Calculated properties

FeGeSi [Fmmm]; LDA (remark: doubtful: it includes the strain energy of another functional's geometry); heat of formation: -0.18 eV atom⁻¹
Ga₃ScO₆ (gallium scandium oxide) [R32]; r2SCAN; heat of formation: -2.48 eV atom⁻¹